{"compound": "antipolar orthorhombic (Pbca) ZrO2 with Ge on 3.12% of the cation sites and Ce on 3.12% of the cation sites", "system": "stress-free, one quasi-random Zr30GeCeO64 cell", "method": "r2SCAN+rVV10", "mean net Bader charge of Ge [e]": 2.48, "mean net Bader charge of Zr [e]": 2.69, "mean net Bader charge of Ce [e]": 2.41, "mean net Bader charge of O [e]": -1.34}